| crystal | case | functional | remark | result |
|---|---|---|---|---|
| amorphous Ga2O3 | Ga atom (with a share of the trapped electrons; neighbours O at 1.88, 1.91 and 1.94 Å; nearest metal Ga at 2.50 Å; 1.63 Å from the defect) at an O vacancy (charge 0; the missing O was bonded to 3 Ga; nearest metals Ga at 1.5 Å, Ga at 1.6 Å, Ga at 2.1 Å, Ga at 3.2 Å and Ga at 3.4 Å) | LAK on r2SCAN geometries | such values missed their lab check; a learned potential made the glass | quadrupole coupling C_Q of ⁷¹Ga -15.1 MHz; field-gradient asymmetry η 0.61 |
| a-InGaO (In:Ga = 1:5) | Ga atom (bonded to 4 O; to 5 O without the defect; 3.87 Å from the defect) at an O vacancy (charge +2; the missing O was bonded to 3 Ga; nearest metals Ga at 2.1 Å, Ga at 2.5 Å, Ga at 2.8 Å, Ga at 3.1 Å and Ga at 3.2 Å) | HSE06 on r2SCAN geometries | such values missed their lab check; a learned potential made the glass | quadrupole coupling C_Q of ⁷¹Ga 25.2 MHz |
| a-GaZnO (Ga:Zn = 1:5) | Ga atom (bonded to 5 O; to 4 O without the defect; 3.81 Å from the defect) at an O vacancy (charge +2; the missing O was bonded to 1 Ga and 2 Zn; nearest metals Zn at 1.8 Å, Zn at 1.8 Å, Ga at 2.9 Å, Zn at 3.1 Å and Zn at 3.5 Å) | HSE06 on r2SCAN geometries | such values missed their lab check; a learned potential made the glass; the sign means little, as η is near 1 | quadrupole coupling C_Q of ⁷¹Ga -12.0 MHz |
| a-GaZnO (Ga:Zn = 5:1) | Ga atom (bonded to 4 O; 2.92 Å from the defect) at an O vacancy holding two H (charge 0; as two H on metals; the missing O was bonded to 3 Ga; nearest metals Ga at 1.7 Å, Ga at 1.9 Å, Ga at 2.0 Å, Ga at 3.2 Å and Zn at 3.2 Å) | LAK on r2SCAN geometries | such values missed their lab check; a learned potential made the glass; includes a lasting rearrangement of the glass | quadrupole coupling C_Q of ⁷¹Ga 26.7 MHz |